DFT results

1. L12 Au$_3$Ni, under 2 GPa pressure: PBEsol Fermi velocity averaged over the Fermi surface 4.828 10⁵ m/s